formula & space group & method & density of states within about 0.2 eV of the Fermi energy [states/eV per atom] \\
\hline
tetragonal Ge2 Ta3 & P4/mbm & optPBE-vdW & 0.551 \\